DFT results

DFT (PBEsol) run on RhPd₄Ni₄, (100) film, about 8 Å thick (on the ordered crystal's own axes) finished: a = 3.658 Å, unit-cell parameter b = 7.932 Å, mean distance to the closest neighbouring atom = 2.487 Å, height difference Δz between the highest and lowest atoms = 6.660 Å